r²SCAN+U run on Ag2NiCl6 (space group C2/m) finished: modulus of elasticity in shear = 7 GPa, Young's modulus = 18 GPa
DFT (r2SCAN) run on TbCr3Te3 (space group P-3m1) finished: modulus of elasticity in shear = 25 GPa, Young's modulus = 66 GPa